Simulation summary

Cd2SeTe (R3m), S substituting for Se, 1 in 7 / HSE06@PBE / computed maximum gap around the Fermi energy 0.941 eV / computed energy separation between the highest filled and lowest empty states 0.941 eV